First-principles data

r2SCAN+rVV10 run on rhombohedral PuHo3Cs3S8 (space group R-3m) finished: electron effective mass in the ab plane = 6.7 m₀
r2SCAN+rVV10 run on monoclinic C4H2N2O2STl2 (space group P2_1/c) finished: me* (6° from c*) = 0.66 m₀, effective mass of electrons along the crystallographic b axis = 1.0 m₀, effective mass mn* for electrons 6° away from the a axis = 1.4 m₀
r²SCAN run on tetragonal PbBa4F10 (space group I4/mmm) finished: electron effective mass in the ab plane = 0.58 m₀, me* along c = 20 m₀
r²SCAN run on orthorhombic BeCs2F4 (space group Pnma) finished: effective mass of electrons along the crystallographic b axis = 0.45 m₀, me* along c = 0.46 m₀, electron m* (∥ a) = 0.49 m₀
r2SCAN+U run on triclinic NbMnLaBaO6 (space group P1) finished: me* at 14° from [101] = 1.8 m₀, me* at 12° from [11−1] = 3.6 m₀, electron effective mass at 18° from the normal to the ac plane = 8.3 m₀
r²SCAN run on orthorhombic AuCe3S6 (space group Cmc2_1) finished: electron m* (∥ a) = 11 m₀
r²SCAN run on trigonal PuMnSrO6 (space group P-31c) finished: electron effective mass in the ab plane = 19 m₀, me* along c = 35 m₀
r²SCAN run on monoclinic RuYSr2O6 (space group P2_1/c) finished: effective mass of electrons along the crystallographic b axis = 0.63 m₀, electron m* (∥ a) = 0.77 m₀
r2SCAN+U run on triclinic V3Fe2CuO12 (space group P-1) finished: effective mass mn* for electrons 18° away from the a axis = 22 m₀, me* at 16° from [111] = 49 m₀
r2SCAN+rVV10 run on monoclinic AgTeS2O8 (space group C2/m) finished: effective mass mn* for electrons 3° away from the a axis = 4.7 m₀, effective mass of electrons along the crystallographic b axis = 11 m₀
r²SCAN run on LiScO2 (space group I41/amd) finished: electron effective mass in the ab plane = 0.56 m₀, me* along c = 2.3 m₀
r²SCAN run on rhombohedral ZrTl3K3O8 (space group R-3m) finished: electron effective mass in the ab plane = 0.30 m₀, me* along c = 0.63 m₀
r²SCAN run on monoclinic LiInSe2O8 (space group C2/m) finished: effective mass of electrons along the crystallographic b axis = 0.37 m₀, effective mass mn* for electrons 10° away from the a axis = 0.58 m₀, me* (10° from c*) = 0.72 m₀
r²SCAN run on trigonal CdRa3Si2O8 (space group P-3m1) finished: electron effective mass in the ab plane = 0.37 m₀, me* along c = 0.42 m₀
r²SCAN run on monoclinic TiSc2K2S6 (space group C2/m) finished: effective mass of electrons along the crystallographic b axis = 1.2 m₀, effective mass mn* for electrons 3° away from the a axis = 1.4 m₀, me* (3° from c*) = 5.9 m₀
r2SCAN+U+rVV10 run on triclinic InMnK2Cl6 (space group P-1) finished: electron effective mass at 12° from the b axis = 0.72 m₀, me* (13° from a*) = 1.0 m₀, effective mass of electrons along the ab-plane normal = 10 m₀
r²SCAN run on triclinic TaLi8O6 (space group P-1) finished: effective mass mn* for electrons 2° away from the a axis = 2.3 m₀, me* (14° from c*) = 16 m₀, electron effective mass at 3° from the normal to the ac plane = 26 m₀
r2SCAN+U run on tetragonal perovskite CoBiO3 finished: electron effective mass in the ab plane = 6.7 m₀, me* along c = 2.0 m₀
r2SCAN+rVV10 run on monoclinic UPb2S4I (space group C2/m) finished: electron m* (∥ a) = 4.8 m₀, effective mass of electrons along the crystallographic b axis = 13 m₀
r²SCAN run on gruzdevite (Hg3Cu6Sb4S12) finished: electron effective mass in the ab plane = 0.13 m₀, me* along c = 0.14 m₀
r2SCAN+U run on triclinic Mn2C3O9 (space group P1) finished: me* at 11° from [1−11] = 2.1 m₀, electron effective mass at 22° from the normal to the ac plane = 2.7 m₀, me* at 15° from [10−1] = 3.4 m₀
r²SCAN run on Sr2Ca(BO3)2 (space group R-3m) finished: electron effective mass in the ab plane = 0.68 m₀, me* along c = 0.41 m₀
r2SCAN+rVV10 run on hexagonal KRbCs4As2 (space group P-6m2) finished: electron effective mass in the ab plane = 0.22 m₀, me* along c = 0.21 m₀
r2SCAN+rVV10 run on Tl4La3CeS8 (space group R-3m) finished: electron effective mass in the ab plane = 4.9 m₀, me* along c = 9.0 m₀
r²SCAN run on triclinic AgSrF6 (space group P-1) finished: me* at 2° from [10−1] = 1.7 m₀, electron effective mass at 19° from the b axis = 10 m₀
r2SCAN+U run on rhombohedral MoY3O6 (space group R-3) finished: electron effective mass in the ab plane = 0.56 m₀, me* along c = 0.51 m₀
r²SCAN run on triclinic YSc3B4O12 (space group P-1) finished: me* at 18° from [110] = 1.7 m₀, me* at 14° from [101] = 2.0 m₀, me* at 18° from [1−1−1] = 2.1 m₀
r2SCAN+rVV10 run on NaNdSeS (space group R3m) finished: electron effective mass in the ab plane = 0.47 m₀, me* along c = 0.63 m₀
r2SCAN+rVV10 run on tetragonal EuCaH2I2 (space group P4mm) finished: electron effective mass in the ab plane = 0.58 m₀, me* along c = 0.43 m₀
r2SCAN+rVV10 run on orthorhombic ZnLaRbS3 (space group Cmcm) finished: electron m* (∥ a) = 0.32 m₀, me* along c = 0.54 m₀, effective mass of electrons along the crystallographic b axis = 1.9 m₀
r2SCAN+rVV10 run on triclinic C6H12Ga4O18P6 (space group P-1) finished: me* at 27° from [011] = 0.65 m₀, effective mass mn* for electrons 29° away from the a axis = 0.80 m₀, me* at 18° from [1−11] = 1.1 m₀
r²SCAN run on orthorhombic Na2TbMoO8P (space group Ibca) finished: electron m* (∥ a) = 2.6 m₀, me* along c = 4.0 m₀